First-principles data

- MgZn7O8 (Pm), -0.8% uniaxial strain along [010]: GGA-PBE hole effective mass (harmonic mean over directions) 0.546 m_0, energy relative to the unstrained structure 0.274 meV/atom, uniaxial tensile stress (negative in compression) -0.964 GPa
- ordered In0.875Ga0.125As (Pm), -2.25% equibiaxial strain in (001): DFT-LDA lattice parameter a 7.164 angstrom, unit-cell edge length b 4.137 angstrom, unit-cell parameter c 14.23 angstrom, calculated density 5.882 g cm⁻³, mean nearest-neighbour distance 2.539 angstrom, shortest bond length from In to its first coordination sphere 2.562 angstrom
- FeCo2Si (Fm-3m), -1% biaxial strain in the (001) plane: GGA-PBEsol volume per atom 10.7 Å^3/atom
- Cd2Mg2S3Se (Cm): GGA-PBEsol calculated density 3.794 g cm⁻³, mean nearest-neighbour distance 2.482 angstrom, lattice parameter a 15.11 angstrom, unit-cell edge length b 4.127 angstrom, unit-cell parameter c 7.149 angstrom, cell angle beta (conventional cell) 118.2 °
- LaScTe3 (P3m1): MACE-MPA-0+D3(BJ) (machine-learned potential) (remark: doubtful: it relaxed to a cell whose proportions differ from the given one's by over 8%) heat of formation -1.12 eV/atom
- Al2BiLaO6 (I-42m): GGA-PBEsol heat of formation -2.77 eV/atom
- AlGaIn2Sb4 (Pmm2): DFT-LDA lattice parameter a 4.439 angstrom, unit-cell edge length b 8.880 angstrom, unit-cell parameter c 6.265 angstrom, calculated density 5.469 g cm⁻³, mean nearest-neighbour distance 2.684 angstrom, shortest bond length from Sb to its first coordination sphere 2.645 angstrom
- AgGaSeTe (P4mm): PET-OMat-S (machine-learned potential) heat of formation 0.06 eV/atom
- Ti2GaAl (Pmm2): DFT-LDA calculated E_gap 0.00 eV
- Al3C5Zr3 (P63/mmc), under uniaxial strain of -0.5% in the [1-100] direction: GGA-PBE calculated E_gap 0.00 eV; vs measured: unstrained Al3C5Zr3 (P63/mmc): band gap 0 eV (metallic, no gap)
- ordered Sn0.2Si0.8C (P3m1), under uniaxial strain of -1% in the [0001] direction: HSE06@PBE calculated E_gap 1.92 eV
- ordered In0.5Ga0.5Te, free-standing 2D crystal: MS2 calculated E_g^dir 1.685 eV